compound	system	theory	remark	result
amorphous In-Ga-Zn oxide (In:Ga:Zn = 1:3:6)	O vacancy (charge +1; the missing O was bonded to 2 Ga and 2 Zn; nearest metals Ga at 1.8 Å, Zn at 2.2 Å, Zn at 2.4 Å, Ga at 3.0 Å and Zn at 3.1 Å)	HSE06	not checked against measurements; a learned potential made the glass; it may ionize in a larger cell	energy relative to the mean of the two neighbouring charge states (positive if this form is never stable) 1.21 eV
amorphous Ga2O3	interstitial H (charge 0; as a hydroxyl; nearest metals Ga at 2.1 Å, Ga at 2.4 Å, Ga at 2.6 Å, Ga at 2.9 Å and Ga at 3.4 Å)	HSE06	not checked against measurements; a learned potential made the glass	energy relative to the mean of the two neighbouring charge states (positive if this form is never stable, counting only the hydride at -1) 1.21 eV